Simulation summary

Compound; Space group; Theory; Remark; Result
Ga3AlN3P; R3m; GGA-PBEsol; -; "shear modulus (Hill average) 81.69 GPa; Young's modulus (Hill average) 207.2 GPa; elastic constant C11 280.6 GPa; elastic constant C12 95.51 GPa; elastic constant C13 73.21 GPa"
SbAsTe₃; Cm; rVV10; -; "shear modulus (Hill average) 16.67 GPa; Young's modulus (Hill average) 41.66 GPa; Poisson's ratio (Hill average) 0.250"
KNaS; P4/nmm; PET-OMat-S+D3(BJ) (machine-learned potential); -; "shear modulus (Hill average) 12.49 GPa; Young's modulus (Hill average) 32.19 GPa; Poisson's ratio (Hill average) 0.288; longitudinal speed of sound in a polycrystal 4.678 km/s; transverse speed of sound in a polycrystal 2.553 km/s; elastic Debye temperature 281.9 K"
Nb₂AsP; Pc; PET-OMat-S+D3(BJ) (machine-learned potential); -; "shear modulus (Hill average) 102.2 GPa; Young's modulus (Hill average) 259.2 GPa; Poisson's ratio (Hill average) 0.268; longitudinal speed of sound in a polycrystal 6.617 km/s; transverse speed of sound in a polycrystal 3.725 km/s; elastic Debye temperature 485.3 K"
LiSnAs; R3̄m; GGA-PBEsol; -; "shear modulus (Hill average) 28.41 GPa; Young's modulus (Hill average) 70.02 GPa; elastic constant C11 88.09 GPa; elastic constant C12 32.70 GPa; elastic constant C13 24.58 GPa; elastic constant C33 60.89 GPa"
ScTiP; P4/nmm; MACE-MPA-0 (machine-learned potential); -; "shear modulus (Hill average) 73.17 GPa; Young's modulus (Hill average) 182.7 GPa; elastic constant C11 186.1 GPa; elastic constant C12 93.81 GPa; elastic constant C13 70.76 GPa; elastic constant C33 248.9 GPa"
Nb₂W₃Mo₄; P3̄m1; PET-MAD-S 1.6 (machine-learned potential); -; "shear modulus (Hill average) 97.79 GPa; Young's modulus (Hill average) 250.1 GPa; elastic constant C11 316.6 GPa; elastic constant C12 119.4 GPa; elastic constant C13 128.7 GPa; elastic constant C33 306.1 GPa"
KPN₂; Fd3̄m; GGA-PBEsol; -; "shear modulus (Hill average) 105.1 GPa; Young's modulus (Hill average) 262.8 GPa; elastic constant C11 253.7 GPa; elastic constant C12 136.6 GPa; elastic constant C44 155.4 GPa"
TiPdCuIn; F-43m; PET-OMat-S (machine-learned potential); -; "shear modulus (Hill average) 32.05 GPa; Young's modulus (Hill average) 88.68 GPa; elastic constant C11 139.0 GPa; elastic constant C12 120.6 GPa; elastic constant C44 68.80 GPa; Poisson's ratio (Hill average) 0.383"
In₅GaSb₆; P3m1; GGA-PBEsol; -; "shear modulus (Hill average) 20.53 GPa; Young's modulus (Hill average) 53.16 GPa; elastic constant C11 72.27 GPa; elastic constant C12 31.74 GPa; elastic constant C13 23.26 GPa; elastic constant C33 87.36 GPa"
La2AsO2; I4/mmm; SevenNet-l3i5 (machine-learned potential); -; "shear modulus (Hill average) 27.66 GPa; Young's modulus (Hill average) 70.87 GPa; elastic constant C11 105.2 GPa; elastic constant C12 58.67 GPa; elastic constant C13 18.68 GPa; elastic constant C33 93.33 GPa"
CaCu₂Al; P6₃/mmc; PET-OMat-S (machine-learned potential); -; "shear modulus (Hill average) 30.70 GPa; Young's modulus (Hill average) 76.65 GPa; elastic constant C11 144.3 GPa; elastic constant C12 46.93 GPa; elastic constant C13 17.57 GPa; elastic constant C33 59.16 GPa"
K₂Ca₂I₅Br; Amm2; PET-OMat-S+D3(BJ) (machine-learned potential); -; "shear modulus (Hill average) 8.49 GPa; Young's modulus (Hill average) 22.06 GPa; highest zone-centre vibration of the computed cell 200.3 cm⁻¹; energy of mixing from KCaBr3 and KCaI3 in the Cmcm structure -2.502 meV/atom; Poisson's ratio (Hill average) 0.299; longitudinal speed of sound in a polycrystal 2.776 km/s"
Ge3Sn3Se2Te4; C2/m; PET-MAD-S 1.6 (machine-learned potential); -; "shear modulus (Hill average) 21.06 GPa; Young's modulus (Hill average) 50.15 GPa; Poisson's ratio (Hill average) 0.191; longitudinal speed of sound in a polycrystal 3.042 km/s; transverse speed of sound in a polycrystal 1.881 km/s; elastic Debye temperature 201.3 K"
Ti₃Zn₂NiInAl₂; Amm2; SevenNet-l3i5 (machine-learned potential); -; "shear modulus (Hill average) 31.94 GPa; Young's modulus (Hill average) 87.95 GPa; Poisson's ratio (Hill average) 0.377; longitudinal speed of sound in a polycrystal 5.249 km/s; transverse speed of sound in a polycrystal 2.335 km/s; elastic Debye temperature 312.6 K"
Cs₂RbInF₄; P2/m; GGA-PBEsol; -; "shear modulus (Hill average) 10.55 GPa; Young's modulus (Hill average) 28.28 GPa; Poisson's ratio (Hill average) 0.341; longitudinal speed of sound in a polycrystal 3.030 km/s; transverse speed of sound in a polycrystal 1.490 km/s"
Zn₃Ag₅Al₄; Cm; SevenNet-l3i5 (machine-learned potential); -; "shear modulus (Hill average) 8.54 GPa; Young's modulus (Hill average) 24.79 GPa; highest zone-centre vibration of the computed cell 226.8 cm⁻¹; Poisson's ratio (Hill average) 0.451; longitudinal speed of sound in a polycrystal 3.677 km/s; transverse speed of sound in a polycrystal 1.102 km/s"
OsGaIn; I4mm; PET-OMat-S (machine-learned potential); -; "shear modulus (Hill average) 70.89 GPa; Young's modulus (Hill average) 179.6 GPa; elastic constant C11 222.1 GPa; elastic constant C12 117.5 GPa; elastic constant C13 79.84 GPa; elastic constant C33 174.6 GPa"
Sc₂ZnO₄; R3m; MACE-MPA-0 (machine-learned potential); -; "shear modulus (Hill average) 55.48 GPa; Young's modulus (Hill average) 147.8 GPa; elastic constant C11 238.9 GPa; elastic constant C12 140.1 GPa; elastic constant C13 89.30 GPa; elastic constant C33 216.5 GPa"
LiTiRhSi; F4̄3m; AM05; -; "shear modulus (Hill average) 94.83 GPa; Young's modulus (Hill average) 239.3 GPa; elastic constant C11 240.3 GPa; elastic constant C12 130.9 GPa; elastic constant C44 137.1 GPa"
Ge8S3Se4Te; R3m; PET-MAD-S 1.6 (machine-learned potential); -; "shear modulus (Hill average) 21.52 GPa; Young's modulus (Hill average) 52.41 GPa; elastic constant C11 84.02 GPa; elastic constant C12 24.36 GPa; elastic constant C13 24.03 GPa; elastic constant C33 24.49 GPa"
In₅N₂P₂As; R3m; PET-OMat-S (machine-learned potential); -; "shear modulus (Hill average) 29.63 GPa; Young's modulus (Hill average) 77.61 GPa; elastic constant C11 108.8 GPa; elastic constant C12 45.19 GPa; elastic constant C13 41.56 GPa; elastic constant C33 140.1 GPa"
Na₄GaCl₅; C2/m; PET-MAD-S 1.6 (machine-learned potential); -; "shear modulus (Hill average) 13.87 GPa; Young's modulus (Hill average) 35.20 GPa; highest zone-centre vibration of the computed cell 201.0 cm⁻¹; Poisson's ratio (Hill average) 0.269; longitudinal speed of sound in a polycrystal 4.251 km/s; transverse speed of sound in a polycrystal 2.391 km/s"
K₃Bi₃Te₂SSe₃; Cm; GGA-PBEsol; -; "shear modulus (Hill average) 18.19 GPa; Young's modulus (Hill average) 45.78 GPa; highest zone-centre vibration of the computed cell 193.9 cm⁻¹; energy of mixing from KBiSSe and KBiTeSe in the R3m structure 15.39 meV/atom; Poisson's ratio (Hill average) 0.259; longitudinal speed of sound in a polycrystal 3.157 km/s"
CdZn₄S₅; R3m; PET-OMAD-S (machine-learned potential); -; "shear modulus (Hill average) 28.77 GPa; Young's modulus (Hill average) 76.07 GPa; elastic constant C11 110.0 GPa; elastic constant C12 54.25 GPa; elastic constant C13 44.56 GPa; elastic constant C33 136.2 GPa"
Sr₆As₃P; Cm; PET-MAD-S 1.6 (machine-learned potential); doubtful: it relaxed to a cell whose proportions differ from the given one's by over 8%; "shear modulus (Hill average) 11.36 GPa; Young's modulus (Hill average) 29.35 GPa; highest zone-centre vibration of the computed cell 228.5 cm⁻¹; energy of mixing from Sr3P2 and Sr3As2 in the P-3m1 structure 1.745 meV/atom; Poisson's ratio (Hill average) 0.291; longitudinal speed of sound in a polycrystal 3.133 km/s"
CoSbTe; P2₁3; SevenNet-0 (machine-learned potential); -; "shear modulus (Hill average) 31.59 GPa; Young's modulus (Hill average) 85.69 GPa; elastic constant C11 143.6 GPa; elastic constant C12 77.09 GPa; elastic constant C44 30.52 GPa; highest zone-centre vibration of the computed cell 174.3 cm⁻¹"
La2Rh; P-3m1; PET-OMat-S (machine-learned potential); -; "shear modulus (Hill average) 9.61 GPa; Young's modulus (Hill average) 25.03 GPa; elastic constant C11 50.56 GPa; elastic constant C12 16.36 GPa; elastic constant C13 10.88 GPa; elastic constant C33 25.10 GPa"
Cd₄HgS₃Se₂; Imm2; PET-OMat-S+D3(BJ) (machine-learned potential); -; "shear modulus (Hill average) 14.88 GPa; Young's modulus (Hill average) 40.89 GPa; Poisson's ratio (Hill average) 0.374; longitudinal speed of sound in a polycrystal 3.624 km/s; transverse speed of sound in a polycrystal 1.626 km/s; elastic Debye temperature 182.8 K"
BaCaY₄O₈; F4̄3m; MACE-MPA-0 (machine-learned potential); -; "shear modulus (Hill average) 38.61 GPa; Young's modulus (Hill average) 103.4 GPa; highest zone-centre vibration of the computed cell 539.7 cm⁻¹; energy of mixing from BaY2O4 and CaY2O4 in the Fd-3m structure 5.917 meV/atom; Poisson's ratio (Hill average) 0.339; longitudinal speed of sound in a polycrystal 5.898 km/s"
Pt2CuAl; P4/mmm; PET-OMAD-S (machine-learned potential); -; "shear modulus (Hill average) 84.87 GPa; Young's modulus (Hill average) 222.9 GPa; elastic constant C11 306.1 GPa; elastic constant C12 141.4 GPa; elastic constant C13 159.4 GPa; elastic constant C33 259.0 GPa"
TaNbN₂; Fmmm; PET-OMAD-S (machine-learned potential); -; "shear modulus (Hill average) 156.6 GPa; Young's modulus (Hill average) 395.4 GPa; highest zone-centre vibration of the computed cell 720.9 cm⁻¹; Poisson's ratio (Hill average) 0.263; longitudinal speed of sound in a polycrystal 6.955 km/s; transverse speed of sound in a polycrystal 3.946 km/s"